{"formula": "Co1 Si1 Ti2", "sg": "F-43m", "xc": "SevenNet-l3i5 (machine-learned potential)", "average volume per atom [A^3/atom]": 14}
{"formula": "Co1 Ni1", "sg": "Fddd", "xc": "r²SCAN", "average volume per atom [A^3/atom]": 11}
{"formula": "Be1 S2", "sg": "Pa-3", "xc": "r2SCAN+D3(BJ)-ATM", "average volume per atom [A^3/atom]": 14}
{"formula": "Ag2 Al1 Sb1 Te4", "sg": "I-4", "xc": "PET-OMat-S (machine-learned potential)", "average volume per atom [A^3/atom]": 35}
{"formula": "F6 In1 Y1", "sg": "Fm-3m", "xc": "PBEsol", "average volume per atom [A^3/atom]": 19}
{"formula": "lithium indium telluride (LiInTe2)", "sg": "P-3m1", "xc": "PBEsol", "average volume per atom [A^3/atom]": 26}
{"formula": "Al2 As1 Ga2 N3", "sg": "P3m1", "xc": "PBEsol", "average volume per atom [A^3/atom]": 13}
{"formula": "LiTiRhPb", "sg": "F-43m", "case": "+1% uniaxial strain along [001]", "xc": "r²SCAN", "average volume per atom [A^3/atom]": 16}